First-principles data

- BeAg2SnTe4 [I-42m]: PET-OMat-S (machine-learned potential) mean atomic volume 31.0 A^3/atom
- CdI2-type vanadium(IV) telluride, -4.5% biaxial (0001) strain at constant perpendicular cell length: r2SCAN+D3(BJ) DOS near EF (about ±0.2 eV) 0.629 states/eV per atom, ⟨vF⟩ 2.547 10⁵ m/s, electron spin polarization in an energy window around EF 68.87 %, max. atomic spin moment ms 1.506 Bohr magnetons, strain energy per atom 40.51 meV/atom, mean in-plane normal stress in the tension-positive convention -6.179 GPa